Computed values

[transition-state theory on r2SCAN+rVV10] amorphous Si52N56H16 (a model of Si-rich SiN:H at 13 at.% H concentration), reaction Si-Si + HCl → Si-Cl + H-Si of one molecule with one Si-Si bond, selected Si–Si bond, r = 2.43 Å, low TS energy, attacked Si bound to 3 N and 1 Si, leaving Si bound to 1 H, 2 N and 1 Si at 106°, 110° and 117° to the bond (remark: not checked against measurements; the glass is a bond-switching model; may be several orders of magnitude too high; the highest of 2 saddles; the attacked bond doesn't fully break; a higher saddle may lie on the way; no tunnelling or back reaction): log10 of the rate constant in s⁻¹ (once the molecule is beside the bond, 25 °C) = -7.4, log10 of the rate per bond in s⁻¹ (in equilibrium with the gas at 1 bar, 25 °C) = -7.8